Calculated properties

HfO2 [Pca2_1, #29], Mg_Hf-Si_Hf complex, charge -3, C1 symmetry; PBEsol at r2SCAN's lattice; average Si–O bond length over 3 bonds to the defect Si: 1.701 Å